First-principles data

Q: What does HSE06 hybrid DFT give for monoclinic K3NaAu2As2 [Pm, No. 6] (under an applied pressure of 8 GPa)?
A: The calculated energy band gap is 1.06 eV.

Q: What does WC give for AuAlSTe [I212121]?
A: The calculated energy band gap is 0.37 eV.

Q: What does RS-DDH+SOC give for Li4Sn2S5O [Cm]?
A: The calculated energy band gap is 2.29 eV.

Task: estimate the vdW-DF3-opt1 result for tetragonal BeCaO2 [I-42d, No. 122] (+0.5% equibiaxial strain in (001)).
Answer: calculated energy band gap 4.80 eV

Task: estimate the HSE06 hybrid DFT result for cubic Ag3Zn [Fm-3m, No. 225].
Answer: calculated energy band gap 0.00 eV

Task: estimate the DFT-LDA result for Ba6SnO8 [Fm-3m] (+3% biaxial strain in the (001) plane).
Answer: calculated energy band gap 1.55 eV

Q: What does HSE06 hybrid DFT give for orthorhombic Ni6Cu2Zn [Fmmm, No. 69] (remark: doubtful: the cell isn't fully relaxed)?
A: The calculated energy band gap is 0.00 eV.

Task: estimate the HSE06 hybrid DFT result for orthorhombic CaMn2O3 [Immm, No. 71].
Answer: calculated energy band gap 2.31 eV

Q: What does DFT-LDA give for Al5Sb3As2 [C2]?
A: The calculated energy band gap is 1.13 eV.

Task: estimate the PBE0 result for tetragonal KHBr2 [I4/mcm, No. 140] (applied [001]–[100] shear of +1.5%).
Answer: calculated energy band gap 6.16 eV

Q: What does r2SCAN meta-GGA give for Ni2CuZn [Fm-3m]?
A: The calculated energy band gap is 0.00 eV.

Task: estimate the DFT (PBEsol) result for orthorhombic LaScAl2O6 [Imm2, No. 44].
Answer: calculated energy band gap 3.70 eV